Simulation summary

At the scalar-relativistic r2SCAN level, an isolated neutral He–Mg atom pair (lowest-energy state found, ratio of the interatomic potential to the unscreened nuclear repulsion) (remark: not checked against measurements) shows a Coulomb screening factor for atoms 3.25 Å apart of 0.000551. At the scalar-relativistic r2SCAN level, an isolated pair of neutral Li and O atoms (lowest electronic state found, the interaction energy over the bare nuclei's repulsion) (remark: not checked against measurements) shows a Coulomb screening factor for atoms 0.05 Å apart of 0.738, a Coulomb screening factor for atoms 0.07 Å apart of 0.665, a Coulomb screening factor for atoms 0.1 Å apart of 0.577, a Coulomb screening factor for atoms 0.125 Å apart of 0.516, a Coulomb screening factor for atoms 0.15 Å apart of 0.461 and a Coulomb screening factor for atoms 0.2 Å apart of 0.365.